Calculated properties

Au (Fm$\bar{3}$m, no. 225), substitutional Zn on the Au site at the 1/2⟨110⟩ 60° dislocation, slip vector 1/2⟨110⟩ on (111), line sense along ⟨110⟩, one defect per 8.7 Å of dislocation length
functional: PBEsol
d$_{NN}$(Zn) in the bulk: 2.84 Å
Löwdin partial charge of Zn in bulk material: 0.85 e

added nitrogen atom in amorphous W$_{64}$B$_{20}$N$_{16}$, one amorphous cell, energetically most favourable site, W 2.07 Å, W 2.08 Å, W 2.13 Å, W 2.25 Å, W 2.32 Å nearby
functional: r²SCAN
remark: a most stable site has a host atom moved to another place, and a lower one may have been missed; a learned potential made the glass
Bader charge on N: -1.45 e
N partial volume (approx.): 4.0 Å^3
largest shift in a host atom's position (one boron atom): 3.88 Å